Calculated properties

Crystal & Case & Theory & Remark & Piezoelectric constant e33 [C/m²] & Piezoelectric constant e31 [C/m²] & Piezoelectric constant e32 [C/m²] & Piezoelectric constant e15 [C/m²] & Piezoelectric constant e24 [C/m²] \\
\hline
polar orthorhombic Hf0.5Zr0.5O2 (space group 29) with a cation-site Ce fraction of 6.25% & (001) film, +1% biaxial strain, Hf15Zr15Ce2O64 SQS cell, single domain, axis 1 = long axis, axis 3 ∥ P (fluorite reference) & r2SCAN+rVV10 & not checked against measurements & -1.91 & -2.15 & -1.78 & -0.34 & 0.60 \\
polar orthorhombic HfO2 (space group 29) with cation-site Gd at 12.5% and compensating O vacancies on 3.12% of the O sublattice & (001) film, +2% biaxial strain, Hf28Gd4O62 SQS cell, single domain, axis 1 = long axis, axis 3 ∥ P (fluorite reference) & r2SCAN+rVV10 & not checked against measurements & -2.27 & -3.50 & -2.25 & -0.61 & 0.39 \\